compound, space group, case, method, result, experiment
CoCu3Al6, P3m1, "(11-20) surface, no spin", r2SCAN, workfunction 4.69 eV, -
monoclinic indium digermanate, -, -, r2SCAN, calculated VBM–CBM gap 2.75 eV, band gap 4.43 eV
TmGaO3, P63cm, "temperature: 300, grain: 20, mass of: Tm, mass: 88.9", "Boltzmann equation in r2SCAN, with Tm's mass set to 88.9", mean phonon thermal conductivity κph for 20 nm grains at 300 K from the Boltzmann transport equation with r2SCAN force constants and an altered mass for one atomic species 4.07 W/mK, -
Hf3Cu4Ge2, P-62m, -, r2SCAN, volumetric mass density 11.24 g/cm³; E_compound − E_competing phases -27 meV per atom; atomization energy per atom 5.21 eV/atom; electronic density of states at the Fermi level N(EF) 0.33 per eV per atom, -